Crystal; Symmetry; Theory; Result
(01-18) Zr4CN3 surface; R-3m; RPBE; "RPBE ΔE_ads(*H) -0.03 eV; *OH adsorption energy ΔE from RPBE -1.321 eV; ΔE_H* − ΔE_OH* from RPBE 1.29 eV"
wurtzite GaP; P63mc; G0W0 from r2SCAN (with r2SCAN's spin-orbit coupling added); "theoretical lowest direct G₀W₀ quasiparticle gap including SOC 2.31 eV; theoretical direct QP gap minus fundamental QP gap (G_0W_0, SOC included) 0.00 eV"
(100) Mn2V3O8 surface; C2/m; r2SCAN+U; H adsorption energy at an anion site -0.40 eV
Nb3Si2; P4/mbm; r2SCAN meta-GGA; mean atomic volume 15.9 Å³ per atom